Computed values

Calculations on an Al atom occupying a Hf lattice site neighboring an Y atom occupying a Hf lattice site in m-hafnium dioxide (charge -1, spin 1/2, about C1 symmetry, nucleus: Hf with 7 O at 2.02 to 2.31 Å, 2.14 Å from the atom with the most spin) with HSE06 (remark: this charge is never the stable one; the isotropic part lacks core polarization) yield a ¹⁷⁷Hf A-tensor eigenvalue of smallest magnitude of -21.9 MHz, a ¹⁷⁷Hf principal hyperfine coupling constant (middle by magnitude) of -24.0 MHz and a principal component of A(¹⁷⁷Hf) with the largest absolute value of -25.2 MHz.